formula  space group  method  work function [eV]
CaAu2Ga8(103) surface  I4/mmm  DFT-PBEsol  4.0